First-principles data

InMnGaCl6 (P312, #149), collinear AFM, moments changing sign from one (10-11) plane to the next by vdW-DF-C09 -> magnetic moment 0.00 μB per atom
Co7Sn (Fm-3m, #225), uniaxial strain ∥ [110]: +0.8% by MACE-MPA-0 (machine-learned potential) -> energy relative to the unstrained cell 0.497 meV/atom, uniaxial stress, positive in tension 1.625 GPa
Zr2B3 (Cmcm), +2% uniaxial strain along [001], other dimensions held by r2SCAN -> mean distance to the nearest neighbour 2.130 Å, shortest distance from B to its first shell of neighbours 1.837 Å, longest distance from B to its first shell of neighbours 1.883 Å
SrMnAs (P4/nmm, #129), external pressure of 4.5 GPa by BLYP -> volume 21.9 Å³ per atom
YCo2P2 (P4/nmm, #129) by PBEsol -> formation energy -1.13 eV per atom
Sn2ZnCdTe4 (P3m1, #156), (0001) plane strained biaxially by +2% by HSE06 -> calculated band gap 0.59 eV
ScTiAg4 (P4/mmm) by PET-OMat-S (machine-learned potential) (remark: without LO-TO splitting) -> highest zone-center phonon 218 cm⁻¹
HfTiRu3 (P4mm, #99) by PBEsol -> density 11.63 g/cm³, mean distance to the nearest neighbour 2.624 Å, lattice constant a 3.114 Å, lattice constant c 15.60 Å, mean distance from the Ru site to its first shell of neighbours 2.783 Å
Sc4AuAg2Cd (R-3m, #166), uniaxial strain ∥ [0001]: +2% by PBEsol -> density of states within about 0.2 eV of the Fermi level 0.897 states/eV per atom, energy relative to the unstrained cell 3.355 meV/atom, uniaxial stress, positive in tension 2.575 GPa
alpha-SrSiO3 (C2/c), -1% biaxial strain in the (010) plane by r2SCAN (remark: doubtful) -> hole mass (harmonic mean over directions) 4.535 m_e
Ti2CrGa2 (P4/mbm, #127) by r2SCAN -> density 5.988 g/cm³, mean distance to the nearest neighbour 2.560 Å, lattice constant a 6.693 Å, lattice constant c 3.556 Å, mean distance from the Cr site to its 4 nearest neighbours 2.615 Å
NiPtAuZn (P4/mmm), spins ferromagnetic by AM05 -> density of states within about 0.4 eV of the Fermi level 0.958 states/eV per atom, spin polarisation near the Fermi level -15.59 %, largest spin moment on one atom 0.223 μB
HfSn4Se10 (P-3m1, #164) by HSE06@PBE -> calculated smallest direct gap 1.607 eV
Pt3Fe3Cu2 (Cmmm, #65) by HSE12s -> calculated band gap 0.00 eV
ZrVO4 (P2/c, #13), FM spin arrangement by r2SCAN -> formation energy -3.22 eV per atom
Lu4CSeS (Imma) by r2SCAN -> volume 21.8 Å³ per atom
Y6Cu6InGe2 (C2/m, #12), external pressure of 15 GPa by r2SCAN -> density of states within about 0.4 eV of the Fermi level 0.550 states/eV per atom
Ti5WCu4 (P4/mmm) by MACE-MPA-0 (machine-learned potential) -> bulk modulus 122 GPa
BiNbO4 (Cmc2_1, #36), uniaxial strain ∥ [100]: +2% by PET-OMat-S (machine-learned potential) -> energy relative to the unstrained cell 4.123 meV/atom, uniaxial stress, positive in tension 4.607 GPa
Pb2HfSnO6 (Fm-3m, #225) by r2SCAN -> calculated band gap 3.09 eV
C6H16O14 (P-1, #2), external pressure of 8 GPa by vdW-DF -> calculated smallest direct gap 6.179 eV
Pt5InGe (P4/mmm, #123) by PBEsol -> calculated band gap 0.00 eV
TiTaRu3Al3 (Pmm2, #25) by HSE06 (remark: doubtful: it includes the strain energy of another functional's geometry) -> formation energy -0.55 eV per atom
Ru3Rh2NiAl2 (P4/mmm, #123) by PET-OMat-S (machine-learned potential) -> elastic constant C44 157.2 GPa, Poisson's ratio (Hill average) 0.276, longitudinal speed of sound in a polycrystal 6.200 km/s, transverse speed of sound in a polycrystal 3.447 km/s, elastic Debye temperature 481.2 K
α-PbO2-type GeO2 by HSE06 -> lattice constant a 4.307 Å, lattice constant b 5.316 Å, lattice constant c 4.761 Å, density 6.375 g/cm³, mean distance to the nearest neighbour 1.862 Å, shortest distance from Ge to its first shell of neighbours 1.862 Å; vs experiment: GeO2 (phase not stated): density = 4.25 g/cm³
MgAu5Zn2 (I4/mmm, #139), in the MgAu5Ag2 lattice by WC -> density of states within about 0.2 eV of the Fermi level 0.296 states/eV per atom
Hf2Sn3Se10 (C2/m), +1.5% biaxial strain in the (001) plane by HSE06+D3(BJ) -> calculated band gap 0.53 eV
CTAS (Ca3Al3Si2TaO14) by r2SCAN-L -> calculated band gap 4.85 eV
trirutile LiNbWO6 by MS2 (remark: doubtful: it includes the strain energy of another functional's geometry) -> formation energy -2.39 eV per atom
ZrCuAl (Imma, #74) by PBEsol -> elastic Debye temperature 441.6 K
BaF2 (P6_3/mmc, #194), external pressure of 16 GPa by TPSSh -> onset of strong absorption (10 per μm) 8.608 eV, reflectance at 589 nm 6.417 %, refractive index at 589 nm 1.679, extinction coefficient at 589 nm 0.000, refractive index at 193 nm 1.813, extinction coefficient at 193 nm 0.000; vs experiment: BaF2 (phase not stated) at ambient pressure: refractive index = 1.4741 (cubic)
SnGe2O3 (P2_1/m, #11) by HSE06 -> calculated band gap 1.21 eV